{"compound": "gallium(I) chloride", "space_group": "Cmcm", "system": "ε_[001] = +1.6%, uniaxial", "method": "rVV10", "lowest optical phonon frequency at Γ (imaginary shown as negative) [cm⁻¹]": 51.32}
{"compound": "Ni₂AuCu", "space_group": "P4/mmm", "method": "PET-OMat-S (machine-learned potential)", "volume per atom [A^3/atom]": 13}